{"compound": "Mg₂TiZn₆", "space_group": "P6/mmm", "method": "BEEF-vdW", "formation energy [eV per atom]": -0.11}
{"compound": "BaIn₂Se₃Te", "space_group": "C2", "system": "biaxially strained by -2% in the (100) plane", "method": "r²SCAN", "volume [Å³ per atom]": 32.7}